hexagonal BaNiO3(11-20)/cubic SiC2N4(100) heterojunction by r2SCAN+rVV10 with HSE06 band edges => VBM of BaNiO3 relative to SiC2N4 0.22 eV, CBM of BaNiO3 relative to SiC2N4 -2.14 eV
hexagonal CdSe(11-20)/4H SiC(11-20) heterojunction by r2SCAN+rVV10 with HSE06 band edges => VBM of CdSe relative to SiC -0.22 eV, CBM of CdSe relative to SiC -1.90 eV
tetragonal LaOF(100)/orthorhombic Sr3GeO(100) heterojunction by r2SCAN+rVV10 with HSE06 band edges => VBM of LaOF relative to Sr3GeO -4.64 eV, CBM of LaOF relative to Sr3GeO 1.10 eV
P-3m1 Er2O2Se(0001) on P42/mbc PdSe(100) by r2SCAN+rVV10 with HSE06 band edges (remark: 4f levels left out) => VBM of Er2O2Se relative to PdSe 0.21 eV, CBM of Er2O2Se relative to PdSe 2.28 eV
trigonal Mg3Nb6O11(01-12)/tetragonal Cu2HgSiTe4(001) heterojunction by r2SCAN+rVV10 with HSE06 band edges => VBM of Mg3Nb6O11 relative to Cu2HgSiTe4 -0.04 eV, CBM of Mg3Nb6O11 relative to Cu2HgSiTe4 0.44 eV
trigonal La2O3(01-11)/orthorhombic Ag2BaSnSe4(001) heterojunction by r2SCAN+rVV10 with HSE06 band edges => VBM of La2O3 relative to Ag2BaSnSe4 -2.40 eV, CBM of La2O3 relative to Ag2BaSnSe4 2.00 eV
tetragonal Na3PaF8(110)/monoclinic Cu2SnS3(010) heterojunction by r2SCAN+rVV10 with HSE06 band edges => VBM of Na3PaF8 relative to Cu2SnS3 -4.45 eV, CBM of Na3PaF8 relative to Cu2SnS3 1.25 eV
monazite NdPO4(001)/tetragonal LuVO4(100) heterojunction by r2SCAN+rVV10 with HSE06 band edges (remark: 4f levels left out) => VBM of NdPO4 relative to LuVO4 -0.55 eV, CBM of NdPO4 relative to LuVO4 2.54 eV